Crystal	Symmetry	System	Theory	Remark	Result	experiment
Na2OPbTe	P4/mmm, No. 123	-	r²SCAN	-	density 5.973 g/cm^3; mean NN distance 2.577 angstrom; lattice parameter along the a axis 4.713 angstrom; unit-cell edge length c 4.965 angstrom; average of the 2 shortest interatomic distances from the Pb site 2.483 angstrom	-
Al3Nb2W	R-3m, No. 166	-	r²SCAN	-	density 7.696 g/cm^3; mean NN distance 2.719 angstrom; lattice parameter along the a axis 5.130 angstrom; unit-cell edge length c 12.80 angstrom; average of the 16 shortest interatomic distances from the Nb site 3.060 angstrom	-
AgC2Pd	R-3m, No. 166	-	r²SCAN	-	density 7.795 g/cm^3; mean NN distance 2.094 angstrom; lattice parameter along the a axis 2.953 angstrom; unit-cell edge length c 20.17 angstrom; average of the 4 shortest interatomic distances from the C site 2.119 angstrom	-
ordered Ge0.375Si0.625	R3m, No. 160	-	r²SCAN	-	density 3.539 g/cm^3; mean NN distance 2.382 angstrom; lattice parameter along the a axis 3.903 angstrom; unit-cell edge length c 38.23 angstrom; average of the 4 shortest interatomic distances from the Ge site 2.396 angstrom	-
RhScZn2	I4/mmm, No. 139	-	r²SCAN	-	density 7.628 g/cm^3; mean NN distance 2.734 angstrom; lattice parameter along the a axis 3.867 angstrom; unit-cell edge length c 8.112 angstrom; average of the 12 shortest interatomic distances from the Zn site 2.779 angstrom	-
CrRu2	I4/mmm, No. 139	-	r²SCAN	-	density 10.88 g/cm^3; mean NN distance 2.582 angstrom; lattice parameter along the a axis 2.652 angstrom; unit-cell edge length c 11.03 angstrom; average of the 12 shortest interatomic distances from the Ru site 2.650 angstrom	-
Co2Fe2Ni3Pt	Fmmm, No. 69	-	GGA-PBEsol	-	density 11.01 g/cm^3; mean NN distance 2.498 angstrom; lattice parameter along the a axis 7.051 angstrom; cell parameter along the b axis 7.079 angstrom; unit-cell edge length c 7.258 angstrom; average nearest-neighbor distance around Ni (CN = 12) 2.521 angstrom	-
B2GaInN5Sc	Cm, No. 8	-	r²SCAN	-	density 5.323 g/cm^3; mean NN distance 1.732 angstrom; lattice parameter along the a axis 15.16 angstrom; cell parameter along the b axis 3.002 angstrom; unit-cell edge length c 4.566 angstrom; angle β between the conventional lattice vectors a and c 105.3 deg	-
Bi3AlS6	R3m	-	r²SCAN+D3(BJ)	-	density 5.853 g/cm^3; mean NN distance 2.663 angstrom; lattice parameter along the a axis 3.856 angstrom; unit-cell edge length c 55.94 angstrom; mean radius of the first coordination shell around the sulfur site 2.756 angstrom	-
LiPbRhTi	F-43m, No. 216	+1% uniaxial strain along [001]	r²SCAN	-	density 9.417 g/cm^3; mean NN distance 2.755 angstrom; d_min(Ti–first shell) 2.755 angstrom; distance from titanium to the furthest atom in its first coordination sphere 2.755 angstrom; mean transverse strain ε_trans -0.387 %	-
NiAgIn4	P4/mmm	-	r²SCAN	-	density 8.027 g/cm^3; mean NN distance 2.708 angstrom; lattice parameter along the a axis 4.443 angstrom; unit-cell edge length c 6.559 angstrom; average of the 8 shortest interatomic distances from the Ag site 2.846 angstrom	-
O3Pb2Zn	Immm, No. 71	-	HSE	-	density 9.393 g/cm^3; mean NN distance 2.188 angstrom; lattice parameter along the a axis 3.580 angstrom; cell parameter along the b axis 3.936 angstrom; unit-cell edge length c 13.24 angstrom; average of the 7 shortest interatomic distances from the Pb site 2.654 angstrom	-
ordered Sr0.5Ca0.5IBr	P-1, No. 2	-	r²SCAN	-	density 4.109 g/cm^3; mean NN distance 3.090 angstrom; lattice parameter along the a axis 7.678 angstrom; cell parameter along the b axis 7.681 angstrom; unit-cell edge length c 8.214 angstrom; average of the 3 shortest interatomic distances from the I site 3.238 angstrom	-
NbO4Rb3	Imm2, No. 44	-	r²SCAN	-	density 3.616 g/cm^3; mean NN distance 2.152 angstrom; lattice parameter along the a axis 6.419 angstrom; cell parameter along the b axis 8.745 angstrom; unit-cell edge length c 6.762 angstrom; mean radius of the first coordination shell around the rubidium site 2.816 angstrom	-
Br3ClCsOV	P1, No. 1	-	r²SCAN+rVV10	-	density 3.897 g/cm^3; mean NN distance 2.312 angstrom; cell parameter along the b axis 6.385 angstrom; average of the 14 shortest interatomic distances from the Cs site 3.745 angstrom	-
AgScYZn	F-43m, No. 216	-	r²SCAN	-	density 5.977 g/cm^3; mean NN distance 3.026 angstrom; lattice parameter along the a axis 6.988 angstrom; average of the 8 shortest interatomic distances from the Zn site 3.026 angstrom	-
cubic double perovskite strontium aluminum niobate	-	-0.5% biaxial strain in the (110) plane	r²SCAN	-	density 5.540 g/cm^3; mean NN distance 2.079 angstrom; d_min(Nb–first shell) 1.975 angstrom; distance from niobium to the furthest atom in its first coordination sphere 1.980 angstrom; (110) out-of-plane strain 0.302 %	-
HfZr2S6	P-31m	-	r²SCAN+D3(BJ)	-	density 4.516 g/cm^3; mean NN distance 2.545 angstrom; lattice parameter along the a axis 6.334 angstrom; unit-cell edge length c 5.855 angstrom; average nearest-neighbor distance around S (CN = 3) 2.555 angstrom	-
GeNa2Te4Zn	I-4, No. 82	-	r²SCAN	-	density 4.285 g/cm^3; mean NN distance 2.738 angstrom; lattice parameter along the a axis 7.206 angstrom; unit-cell edge length c 10.36 angstrom; average of the 4 shortest interatomic distances from the Na site 3.142 angstrom	-
alpha-elemental nitrogen	Pa-3, No. 205	-	HSE06+D3	-	density 1.092 g/cm^3; mean NN distance 1.102 angstrom; closest interatomic contact involving nitrogen 1.102 angstrom	density = 1.03 g/cm³ (cubic)
CaLaPrZn	I4/mmm, No. 139	-	GGA-PBEsol	-	density 5.189 g/cm^3; mean NN distance 3.251 angstrom; lattice parameter along the a axis 5.373 angstrom; average nearest-neighbor distance around La (CN = 5) 3.107 angstrom; average nearest-neighbor distance around Pr (CN = 5) 3.069 angstrom	-
InNi2Y	P6_3/mmc, No. 194	-	r²SCAN	-	density 7.568 g/cm^3; mean NN distance 2.663 angstrom; lattice parameter along the a axis 4.366 angstrom; unit-cell edge length c 8.537 angstrom; average of the 6 shortest interatomic distances from the In site 2.611 angstrom	-
Nb2Si2Ti	P4/mbm, No. 127	-	r²SCAN	-	density 6.199 g/cm^3; mean NN distance 2.514 angstrom; lattice parameter along the a axis 6.667 angstrom; unit-cell edge length c 3.494 angstrom; average of the 6 shortest interatomic distances from the Nb site 2.638 angstrom	-
CdS4W	I4_1/a, No. 88	-	HSE	doubtful	density 3.996 g/cm^3; unit-cell edge length c 23.44 angstrom	-